## BrSbZn2 (space group R3m)
PBEsol+D3(BJ) results
density of states within about 0.2 eV of the Fermi level: 0.144 states/eV per atom

## SnGe (space group I-4m2), +1.6% biaxial strain in the (001) plane
r²SCAN results
strain normal to the (001) plane: -1.401 %